Simulation summary

Q: What does r²SCAN give for vacancy-ordered double perovskite cesium hexabromostannate (space group Fm3̄m)?
A: The electron effective mass is 0.42 m_e.

Q: What does PET-OMat-S (machine-learned potential) give for a two-dimensional structure of Pt₃Se₄Te₂ (remark: doubtful: it includes the strain energy of another functional's geometry)?
A: The formation energy is -0.37 eV/atom.

Q: What does LDA give for a two-dimensional structure of tin disulfide (bilayer, one layer rotated by 180°, S directly above Sn)?
A: The electron affinity is 5.54 eV.

Task: estimate the PBE result for a two-dimensional structure of titanium diselenide (bilayer, 0° twist, Se atop Ti).
Answer: calculated smallest direct gap 0.628 eV

Task: estimate the EAM (force field) result for CoPtNi₂ (space group P2/m).
Answer: volume 11.6 Å³/atom

Q: What does HSEsol give for a two-dimensional structure of cobalt(II) bromide?
A: The magnetic moment is 1.00 μB/atom.

Task: estimate the PBE result for Fe₂Rh₂N (space group P4/mmm).
Answer: volume 12.0 Å³/atom

Task: estimate the HSEsol result for a sheet of MoSTe (two layers, parallel, S over a hollow) (remark: doubtful).
Answer: ionization potential 3.55 eV

Q: What does SevenNet-l3i5 (machine-learned potential) give for CuCoNiGe2 (space group Pm) (2 + 2 superlattice)?
A: The volume is 13.0 Å³/atom.

Q: What does LDA give for TaCo₂Al (space group P4/mmm)?
A: The density of states within about 0.4 eV of the Fermi level is 0.758 states/eV per atom.

Q: What does PBE give for W₃Re (space group P4₂/mmc)?
A: The density is 19.10 g/cm³, the mean distance to the nearest neighbour is 2.594 Å, the lattice constant a is 5.028 Å, the lattice constant c is 5.074 Å and the mean distance from Re to its 14 nearest neighbours is 2.929 Å.

Q: What does PBEsol give for MgZnHgTe₃ (space group Imm2)?
A: The hole mass (harmonic mean over directions) is 0.167 m_e.

Task: estimate the rev-vdW-DF2 result for In₃GaTe₂Se₂ (space group P3m1).
Answer: formation energy -0.35 eV/atom

Q: What does Tersoff (force field) give for SiGe (space group Pmma) (superlattice with a 4 + 4 repeat)?
A: The shear modulus (Hill average) is 55.32 GPa and the Young's modulus (Hill average) is 136.7 GPa.

Task: estimate the revTPSS result for Ti₄P₂IBr (space group P6̄m2) (superlattice with a 1 + 1 repeat).
Answer: density of states within about 0.4 eV of the Fermi level 0.493 states/eV per atom

Q: What does LDA give for a two-dimensional structure of tantalum disulfide (180°-twisted bilayer with S in the hollow position)?
A: The work function is 6.20 eV.

Task: estimate the PBE result for CoNiSi2Ge2 (space group P4mm) (1 + 1 superlattice) (remark: doubtful: it includes the strain energy of another functional's geometry).
Answer: formation energy -0.26 eV/atom

Task: estimate the rSCAN result for Ga₂AlInN₂As₂ (space group P3m1) (superlattice with a 3 + 3 repeat) (remark: doubtful: it includes the strain energy of another functional's geometry).
Answer: formation energy -0.10 eV/atom

Q: What does PBE+rVV10L give for a two-dimensional structure of zirconium disulfide (2L, θ = 180°, S aligned over a deeper S atom)?
A: The ionization potential is 6.35 eV.

Task: estimate the MACE-MPA-0 (machine-learned potential) result for Hf₂PtAl (space group Pmmm).
Answer: formation energy -0.65 eV/atom

Q: What does PBE give for CoCuGaAs (space group Pmn21)?
A: The density of states within about 0.4 eV of the Fermi level is 0.445 states/eV per atom.

Task: estimate the LDA result for MoWSSe₃ (space group P3m1) (superlattice with a 1 + 1 repeat).
Answer: volume 18.9 Å³/atom

Q: What does LAK give for TiHfS₄ (space group Cmmm) (remark: doubtful: it includes the strain energy of another functional's geometry)?
A: The formation energy is -1.54 eV/atom.

Q: What does PET-OMat-S (machine-learned potential) give for EuSrAg₂As₂ (space group P3̄m1)?
A: The shear modulus (Hill average) is 28.44 GPa, the Young's modulus (Hill average) is 71.76 GPa, the elastic constant C11 is 111.9 GPa, the elastic constant C12 is 45.23 GPa, the elastic constant C13 is 28.17 GPa and the elastic constant C33 is 57.13 GPa.

Q: What does PW91 give for ThCr2Si2-type SrCo₂P₂?
A: The magnetic moment is 0.15 μB/atom.

Task: estimate the vdW-DF result for a two-dimensional structure of MoSeTe (bilayer, 0° twist, Te atop Mo).
Answer: binding energy of the two layers 0.260 J/m²

Task: estimate the PW91 result for Al4N2PAs (space group Pm).
Answer: calculated band gap 0.00 eV

Task: estimate the PBEsol result for Co₂AgCuSn₄ (space group P2/m).
Answer: volume 18.2 Å³/atom

Q: What does GLLB-SC give for W₄SeTe₇ (space group Pm) (remark: doubtful)?
A: The electron effective mass is 0.50 m_e.

Q: What does PBEsol give for ScInN₂ (space group P3m1) (superlattice with a 1 + 1 repeat)?
A: The density is 5.303 g/cm³, the mean distance to the nearest neighbour is 2.107 Å, the lattice constant a is 3.531 Å, the lattice constant c is 5.444 Å, the mean distance from In to its 4 nearest neighbours is 2.153 Å and the mean distance from Sc to its 4 nearest neighbours is 2.099 Å.

Task: estimate the revPBE result for Rb4KNaAu2O2 (space group P4/mmm) (1 + 1 superlattice).
Answer: electron effective mass 0.37 m_e

Task: estimate the PBE result for Sb₃AlAs₂P₂ (space group Pmm2) (superlattice with a 1 + 1 repeat).
Answer: volume 24.3 Å³/atom